Calculations on an W atom dissolved interstitially in amorphous SiO<sub>2</sub> (charge +2, Fermi level at mid-gap, mean over cells' lowest sites) with r2SCAN (remark: not checked against measurements; a learned potential made the glass) yield a solution energy (against bulk W) of 6.92 eV and a solution energy (against a free W atom) of -1.01 eV.
Calculations on the Si–H oxidation reaction of SiF<sub>3</sub>-H with the ClO⁻ ion in aqueous solution (3 further explicit waters, etchant at 1 mol/L, multistep oxidation) with LC-ωPBE-D3(BJ)/SMD//B3LYP-D4 (remark: this method missed its lab check; only the oxidant's O transfer was searched, and its Cl transfer may be much faster) yield a Gibbs energy barrier at 25 °C (largest rise from the reactants or any minimum reached first, even off the path) of 90.9 kJ/mol and a log10 of the Eyring rate per bond in s⁻¹ (25 °C, 1 mol/L of etchant) of -3.1.